Calculated properties

| crystal | space group | functional | formation energy [eV per atom] |
|---|---|---|---|
| Mg12S22Se | P3, trigonal | DFT-HSE06 | -1.04 |